DFT results

* bulk ZrF4 (C2/c), etch reaction ZrF4(s) + 3 CH4(g) → ZrF(CH3)3(g) + 3 HF(g): rev-vdW-DF2//r2SCAN+rVV10 (remark: only r2SCAN+rVV10 has a lab check's verdict) overall reaction energy per removed atom 9.18 eV
* amorphous GaF3, reaction Ga* + 3 F* + 2 Sn(acac)2(g) → Ga vacancy + GaF(acac)2(g) + 2 SnF(acac)(g) at a top Ga atom (originally bonded to 5 F), 1.39 nm² cell: RPBE//r2SCAN+rVV10 (remark: r2SCAN+rVV10 missed its lab check on which materials etch; one site of one small amorphous model) overall reaction energy per removed atom 0.11 eV
* amorphous form of AlF3, reaction Al* + 3 F* + 2 Al(CH3)3(g) → Al vacancy + 3 AlF(CH3)2(g) at a top Al atom (originally bonded to 5 F), 1.39 nm² cell: RPBE//r2SCAN+rVV10 (remark: r2SCAN+rVV10 missed its lab check on which materials etch; one site of one small amorphous model) overall reaction energy per removed atom 1.85 eV
* amorphous Al2O3 surface with an F coverage of 7.2 nm⁻², reaction Al* + 3 F* + Ga(NMe2)3(g) → Al vacancy + AlF2(NMe2)(g) + GaF(NMe2)2(g) at a top Al atom (originally bonded to 2 O and 2 F), 1.11 nm² cell: HSE06-D3(BJ)//r2SCAN+rVV10 (remark: r2SCAN+rVV10 missed its lab check on which materials etch; one patch of a glass that a learned potential made; the surface is metastable, as it has a lower form) overall reaction energy per removed atom 3.36 eV
* fluorinated (10-10)-oriented wurtzite ZnO, fluorine areal density 11.9×10¹⁴ cm⁻², reaction Zn* + 2 F* + SiCl4(g) → Zn vacancy + ZnFCl(g) + SiFCl3(g) at a top Zn atom (originally bonded to 4 F and 1 O), 1.34 nm² cell: RPBE//r2SCAN+rVV10 (remark: r2SCAN+rVV10 missed its lab check on which materials etch; the surface is metastable, as it has a lower form) overall reaction energy per removed atom 0.32 eV
* (010) surface of fluorinated β-Ga2O3, 11.6 F atoms/nm², reaction Ga* + 3 F* + 2 N2H4(g) → Ga vacancy + GaF3(N2H4)2(g) at a top Ga atom (originally bonded to 3 F and 2 O), 1.37 nm² cell: ωB97M-V//r2SCAN+rVV10 (remark: not checked against measurements; the surface is metastable, as it has a lower form) overall reaction energy per removed atom 2.17 eV
* LaF3(0001) surface, reaction La* + 3 F* + 2 pyridine(g) → La vacancy + LaF3(py)2(g) (py = pyridine) at a top La atom (originally bonded to 9 F), 1.33 nm² cell: r2SCAN+rVV10 (remark: not checked against measurements) overall reaction energy per removed atom 4.34 eV
* HfF4(100) surface, reaction Hf* + 4 F* + pyridine(g) → Hf vacancy + HfF4(py)(g) (py = pyridine) at a top Hf atom (originally bonded to 6 F), 1.52 nm² cell: RPBE//r2SCAN+rVV10 (remark: not checked against measurements) overall reaction energy per removed atom 0.11 eV
* CuCl2(001) surface, reaction Cu* + 2 Cl* + 2 THF(g) → Cu vacancy + CuCl2(THF)2(g) at a top Cu atom (originally bonded to 4 Cl), 1.67 nm² cell: RPBE//r2SCAN+rVV10 (remark: not checked against measurements; a lower magnetic state may exist; its electronic state is in doubt) overall reaction energy per removed atom 0.91 eV
* amorphous HfO2 surface with an F coverage of 6.7 nm⁻², reaction Hf* + 4 F* + 3 H(Me2amd)(g) → Hf vacancy + HfF(Me2amd)3(g) + 3 HF(g) (Me2amd = N,N'-dimethylacetamidinate) at a top Hf atom (originally bonded to 5 F and 1 O), 1.19 nm² cell: RPBE//r2SCAN+rVV10 (remark: r2SCAN+rVV10 missed its lab check on which materials etch; one patch of a glass that a learned potential made; the surface is metastable, as it has a lower form) overall reaction energy per removed atom 3.90 eV
* solid ScF3 (Pm-3m), etch reaction ScF3(s) + CH3OH(g) → ScF2(OCH3)(g) + HF(g): ωB97M-V//r2SCAN+rVV10 (remark: only r2SCAN+rVV10 has a lab check's verdict) overall reaction energy per removed atom 4.27 eV
* NiCl2(10-14) surface, reaction Ni* + 2 Cl* + 2 Hdmae(g) → Ni vacancy + Ni(dmae)2(g) + 2 HCl(g) (dmae = 2-dimethylaminoethoxide) at a top Ni atom (originally bonded to 5 Cl), 1.44 nm² cell: rev-vdW-DF2//r2SCAN+rVV10 (remark: r2SCAN+rVV10 missed its lab check on which materials etch; another spin state is close in energy) overall reaction energy per removed atom 2.12 eV